DFT results

MgHg2Cd2S5 (Imm2), on the lattice of MgHg2Zn2S5
functional: DFT-PBEsol
remark: without LO-TO splitting
ω_max(Γ): 415 cm⁻¹

cubic TaLiF6 (Fm-3m)
functional: DFT-r2SCAN
E_f: -3.49 eV atom⁻¹

rhombohedral Au2CaSi (R-3m)
functional: PET-MAD-S 1.6 (machine-learned potential)
lowest zone-center optical phonon frequency (negative if imaginary): 91.17 cm⁻¹

monoclinic Si2O3 (P2_1/c)
functional: DFT-PBEsol
atomic volume: 11.5 Å^3/atom